{"compound": "MgCaAsCl", "space_group": "R-3m, No. 166", "system": "under an applied pressure of 3 GPa", "method": "mBJ", "calculated Eg [eV]": 2.64}
{"compound": "Ga5P2As2Sb", "space_group": "R3m", "system": "+1% biaxial strain in the (10-10) plane", "method": "PET-OMAD-S (machine-learned potential)", "remark": "without LO-TO splitting", "ω_max(Γ) [cm-1]": 345}
{"compound": "Co2RuScC", "space_group": "P4/mmm, No. 123", "method": "PBEsol", "cell volume per atom [Å³/atom]": 11.5}
{"compound": "BeCdHgS3", "space_group": "Cm", "method": "PET-OMAD-S+D3(BJ) (machine-learned potential)", "incompressibility [GPa]": 73}
{"compound": "HgCd3Sb4As4", "space_group": "R3m, No. 160", "system": "+1.5% isotropic strain within the (0001) plane", "method": "r2SCAN+D3(BJ)+SOC", "density of states within about 0.4 eV of the Fermi energy [states/eV per atom]": 0.377, "mean in-plane stress (negative in compression) [GPa]": 1.212}
{"compound": "PtRh2Mo3", "space_group": "P4/mmm, No. 123", "method": "r2SCAN", "intrinsic resistivity at 300 K [μΩ·cm]": 12.5}
{"compound": "AgSr2", "space_group": "Pnnm, No. 58", "method": "HSE06", "density of states within about 0.2 eV of the Fermi energy [states/eV per atom]": 0.639, "Hill-averaged shear modulus GH [GPa]": 7.30, "isotropic Young's modulus in the Voigt–Reuss–Hill (VRH) scheme [GPa]": 19.14, "ν_VRH": 0.311, "longitudinal sound speed in the polycrystalline material [km s⁻¹]": 2.764, "transverse sound velocity vt of the polycrystalline aggregate [km s⁻¹]": 1.448}
{"compound": "Ag2BeGeS4", "space_group": "I-4, No. 82", "method": "r2SCAN", "electron effective mass m* [m0]": 0.24}
{"compound": "WNbS2Te2", "space_group": "P3m1, No. 156", "method": "BEEF-vdW", "ΔEf [eV atom⁻¹]": -0.53}
{"compound": "1T-MnSe2", "space_group": "P-3m1", "method": "vdW-DF-cx", "net magnetic moment μ [μB per atom]": 0.96, "experiment": "MnSe2 (P-3m1): saturation moment per atom 1.3 μB (monolayer, film, approximate, MBE-grown on GaSe-seeded GaAs)"}
{"compound": "Ca2Al2Se5", "space_group": "P-3m1", "method": "r2SCAN+D3(BJ)", "ΔEf [eV atom⁻¹]": -1.54}
{"compound": "CrAu2O2", "space_group": "P-3m1, No. 164", "system": "-0.5% isotropic strain within the (0001) plane", "method": "LDA", "spin polarization near EF [%]": 86.14, "maximum site-projected spin moment [μB]": 2.485}
{"compound": "CaSrI4", "space_group": "P2/m, No. 10", "system": "-2% isotropic strain within the (100) plane", "method": "rev-vdW-DF2", "remark": "without LO-TO splitting", "ω_max(Γ) [cm-1]": 197}
{"compound": "InGa4As2Sb3", "space_group": "Imm2", "system": "+1% biaxial strain in the (001) plane", "method": "MACE-MPA-0+D3(BJ) (machine-learned potential)", "cell volume per atom [Å³/atom]": 27.6}
{"compound": "HfAgGa", "space_group": "P-6m2", "method": "r2SCAN", "cell volume per atom [Å³/atom]": 17.8}
{"compound": "Y2CuAgC", "space_group": "P4/mmm", "method": "HSE06", "ΔEf [eV atom⁻¹]": -0.22}